At the PET-OMat-S (machine-learned potential) level, monoclinic As<sub>2</sub>PSc<sub>6</sub>Se<sub>3</sub> in C2/m shows a lowest optical phonon at the zone centre (negative if imaginary) of 90.69 cm⁻¹.
At the r2SCAN level, cubic BaFeO3 in Pm-3m (+1.2% biaxial strain in the (111) plane) shows a lowest optical phonon at the zone centre (negative if imaginary) of -108.0 cm⁻¹.